SiH4* dissociating to SiH3* + H* on Ni/Si-terminated NiSi(111) at 1.3 iPr-amd/nm², 1.54 nm² cell, iPr-amd: N,N'-diisopropylacetamidinate / RPBE//rev-vdW-DF2 (remark: an adsorbed state may be short-lived; no saddle was found on the path; the reactant is unbound in this method, so this means little) / energy of the proposed path's top above the adsorbed reactant 0.90 eV